{"formula": "O₄Ru₂Zn", "sg": "Fd-3m", "xc": "r2SCAN", "crystallographic density Dx [g/cm3]": 7.15, "formation energy with respect to competing phases [meV per atom]": 113, "cohesive energy of the solid [eV atom⁻¹]": 4.75, "Fermi-level density of states [per eV per atom]": 0.27}
{"formula": "Cr2ZrVO6", "sg": "R3", "xc": "r2SCAN", "crystallographic density Dx [g/cm3]": 5.34, "cohesive energy of the solid [eV atom⁻¹]": 6.19}
{"formula": "B₄GeO₁₄SiSr₄", "sg": "P1", "xc": "r2SCAN", "crystallographic density Dx [g/cm3]": 4.16, "formation energy with respect to competing phases [meV per atom]": 15, "cohesive energy of the solid [eV atom⁻¹]": 6.24}
{"formula": "BiKSr", "sg": "Pnma", "xc": "r2SCAN", "crystallographic density Dx [g/cm3]": 4.42, "formation energy with respect to competing phases [meV per atom]": -41, "cohesive energy of the solid [eV atom⁻¹]": 2.53}